amorphous gallium zinc oxide with an atomic Ga:Zn ratio of 5:1, O atom (neighbours Ga at 1.82 Å (which has 4 O), Ga at 1.91 Å (4 O), Ga at 2.06 Å (6 O); 2.67 Å from the defect) at an O vacancy (charge 0; the missing O was bonded to 3 Ga; nearest metals Ga at 1.6 Å, Ga at 1.6 Å, Ga at 2.3 Å, Ga at 3.3 Å and Ga at 3.7 Å); r²SCAN with half a core hole (remark: such values missed their lab check; a learned potential made the glass); O K-edge absorption onset shift relative to the same atom without the defect -0.25 eV; centre-of-gravity shift of the O K-edge absorption spectrum with respect to the same atom in the defect-free cell -0.10 eV
amorphous InGaZnO4 (cooled at 3 K/ps), O atom (neighbours Ga at 1.83 Å (which has 4 O), Ga at 1.84 Å (4 O), In at 2.33 Å (4 O); 3.62 Å from the defect) at an O vacancy (charge 0; the missing O was bonded to 1 In, 1 Ga and 1 Zn; nearest metals Zn at 1.5 Å, In at 1.6 Å, Ga at 2.6 Å, Ga at 3.3 Å and In at 3.7 Å); r²SCAN with half a core hole (remark: such values missed their lab check; a learned potential made the glass); O K-edge absorption onset shift relative to the same atom without the defect -0.35 eV; centre-of-gravity shift of the O K-edge absorption spectrum with respect to the same atom in the defect-free cell -0.05 eV
amorphous indium gallium oxide with an atomic In:Ga ratio of 3:1, O atom (neighbours Ga at 1.87 Å (which has 4 O), Ga at 1.92 Å (4 O), In at 2.33 Å (6 O), In at 2.34 Å (5 O); 2.58 Å from the defect) at an O vacancy (charge +2; the missing O was bonded to 2 In and 2 Ga; nearest metals Ga at 2.2 Å, Ga at 2.3 Å, In at 2.3 Å, In at 2.4 Å and Ga at 3.6 Å); LAK with a full core hole on r²SCAN geometries (remark: such values missed their lab check; a learned potential made the glass); O K-edge absorption onset shift relative to the same atom without the defect -0.29 eV; centre-of-gravity shift of the O K-edge absorption spectrum with respect to the same atom in the defect-free cell -0.23 eV
amorphous gallium zinc oxide with an atomic Ga:Zn ratio of 1:5, O atom (neighbours Ga at 1.83 Å (which has 4 O), Zn at 2.04 Å (4 O), Zn at 2.08 Å (4 O), Zn at 2.23 Å (5 O); 3.88 Å from the defect) at an O vacancy (charge +2; the missing O was bonded to 4 Zn; nearest metals Zn at 1.6 Å, Zn at 1.9 Å, Zn at 2.2 Å, Zn at 2.5 Å and Zn at 3.1 Å); r²SCAN with a full core hole (remark: such values missed their lab check; a learned potential made the glass; includes a lasting rearrangement of the glass); O K-edge absorption onset shift relative to the same atom without the defect -0.56 eV; centre-of-gravity shift of the O K-edge absorption spectrum with respect to the same atom in the defect-free cell -0.10 eV
amorphous mixed oxide of indium, gallium and zinc in the atomic proportions 1:4:1, O atom (neighbours Ga at 1.88 Å (which has 3 O), Zn at 1.92 Å (4 O), In at 2.09 Å (5 O); 2.92 Å from the defect) at an O vacancy (charge 0; the missing O was bonded to 3 Ga and 1 Zn; nearest metals Ga at 1.4 Å, Ga at 1.8 Å, Ga at 2.4 Å, Zn at 2.5 Å and Ga at 3.7 Å); LAK with a full core hole on r²SCAN geometries (remark: such values missed their lab check; a learned potential made the glass); O K-edge absorption onset shift relative to the same atom without the defect -0.34 eV; centre-of-gravity shift of the O K-edge absorption spectrum with respect to the same atom in the defect-free cell 0.13 eV
amorphous indium zinc oxide with an atomic In:Zn ratio of 1:5, O atom (neighbours In at 2.01 Å (which has 4 O), Zn at 2.01 Å (4 O), Zn at 2.12 Å (4 O), Zn at 2.27 Å (4 O); 2.29 Å from the defect) at an O vacancy (charge 0; the missing O was bonded to 1 In and 3 Zn; nearest metals Zn at 1.7 Å, Zn at 1.9 Å, Zn at 2.0 Å, In at 2.6 Å and Zn at 3.1 Å); r²SCAN with a full core hole (remark: such values missed their lab check; a learned potential made the glass; it may ionize in a larger cell); O K-edge absorption onset shift relative to the same atom without the defect -0.72 eV; centre-of-gravity shift of the O K-edge absorption spectrum with respect to the same atom in the defect-free cell -0.54 eV
amorphous indium zinc oxide with an atomic In:Zn ratio of 5:1, O atom (of a hydroxyl; neighbours In at 2.27 Å (which has 5 O), In at 2.39 Å (6 O), In at 2.43 Å (6 O); H at 0.976 Å; 0.98 Å from the defect) at interstitial H (charge +1; as a hydroxyl; nearest metals In at 2.4 Å, In at 2.5 Å, In at 2.6 Å, In at 2.8 Å and In at 3.3 Å); LAK with a full core hole on r²SCAN geometries (remark: such values missed their lab check; a learned potential made the glass); O K-edge absorption onset shift relative to the same atom without the defect 2.01 eV; centre-of-gravity shift of the O K-edge absorption spectrum with respect to the same atom in the defect-free cell 0.56 eV